Simulation summary

With PBEsol ΔSCF on r2SCAN geometries, we obtain for a Ru_Al center in α-Al2O3 (charge -1, atom: Al with 6 O at 1.80 to 2.00 Å, 3.3 Å from the defect) (remark: such values missed their lab check, which had only other elements) a core-level Al 2p binding-energy shift (relative to the perfect crystal) of -0.54 eV.
Calculations on Ca on Al's site in wurtzite AlN (space group P63mc) (charge -1, atom: Al with 4 N at 1.82 to 1.91 Å, 3.2 Å from the defect) with PBEsol ΔSCF on r2SCAN geometries (remark: such values missed their lab check, which had only other elements) yield a core-level Al 2p binding-energy shift (relative to the perfect crystal) of -0.66 eV.